Calculated properties

Calculations on Pt3TeS5 in Cm with SCAN+rVV10 yield an E_form of -0.54 eV per atom.
Calculations on Cs2PbSe2O8 in R-3m with r2SCAN yield an E_form of -1.32 eV per atom.
Calculations on Sr2CuAuO4 in P4/mmm with MACE-MPA-0 (machine-learned potential) yield an E_form of -1.73 eV per atom.
Calculations on In3Al2GaP5Bi in Cm with PET-OMAD-S+D3(BJ) (machine-learned potential) yield an E_form of -0.17 eV per atom.
With HSE06, we obtain for NbAg in P4/nmm an E_form of 0.13 eV per atom.
Calculations on Na2Ag2SeTe in P-6m2 with PBEsol yield an E_form of -0.51 eV per atom.
Calculations on Sn2GeSi5 in P3m1 with r²SCAN-L yield an E_form of 0.15 eV per atom.
With LDA, we obtain for In5P4As in R3m an E_form of -0.21 eV per atom.
With PBEsol, we obtain for LaPt4Zn in P-6m2 an E_form of -0.76 eV per atom.
With OFR2, we obtain for Zn4S3Te in Amm2 an E_form of -0.75 eV per atom.
Calculations on MgSnN2 in I-42d with r2SCAN yield an E_form of -0.48 eV per atom.
Calculations on Sc4TiO4 in I4/m with MACE-MPA-0 (machine-learned potential) yield an E_form of -2.66 eV per atom.
With r2SCAN, we obtain for Al2Te2S in P1 an E_form of -0.74 eV per atom.
With LDA, we obtain for MgScCu2 in P4/mmm an E_form of -0.19 eV per atom.
With LDA, we obtain for KSnF3 in P21/m an E_form of -2.62 eV per atom.
With PET-MAD-S 1.6 (machine-learned potential), we obtain for BaSrAuBi in F-43m an E_form of -1.00 eV per atom.
Calculations on NaLi2YSb2 in P-3m1 with vdW-DF-C09 yield an E_form of -0.82 eV per atom.
With TM, we obtain for Mg5Au3 in Cmmm (remark: doubtful: it includes the strain energy of another functional's geometry) an E_form of -0.39 eV per atom.
Calculations on CrFePd8Au2 in Fmmm with PET-OMat-S (machine-learned potential) (remark: not the ground state) yield an E_form of -0.07 eV per atom.
With PBEsol, we obtain for BaCa3O4 in Cmmm an E_form of -2.84 eV per atom.
With LDA, we obtain for HfSe2I2 in C2/m (remark: doubtful: it includes the strain energy of another functional's geometry) an E_form of -1.05 eV per atom.
With rVV10, we obtain for Hg2PI2 in P-1 an E_form of -0.34 eV per atom.
Calculations on CdSiS3 in R-3 with optPBE-vdW yield an E_form of -0.58 eV per atom.
With LDA, we obtain for GeSn2S6 in R-3 (remark: doubtful: it includes the strain energy of another functional's geometry) an E_form of -0.46 eV per atom.
With HSE06, we obtain for Mg2PbSiAs4 in I-4 an E_form of -0.32 eV per atom.
With PET-MAD-S 1.6 (machine-learned potential), we obtain for BaCa3SbTe2Cl in Immm an E_form of -1.87 eV per atom.
With LAK, we obtain for K6OTe2 in Fm-3m an E_form of -1.18 eV per atom.
With HSE06, we obtain for ScPt5Si in P4/mmm (remark: doubtful: it includes the strain energy of another functional's geometry) an E_form of -1.14 eV per atom.
Calculations on ZrNbTa2Ge2 in P4mm with PET-OMAD-S (machine-learned potential) yield an E_form of -0.53 eV per atom.
With LDA, we obtain for Cd3SeTe2 in I-4m2 an E_form of -0.29 eV per atom.
Calculations on NaLiCa2AsP in Pmm2 (1 + 1 superlattice) with r²SCAN+D3(BJ) yield an E_form of -1.08 eV per atom.
Calculations on BaYNO in P4/mmm with PBEsol yield an E_form of -1.84 eV per atom.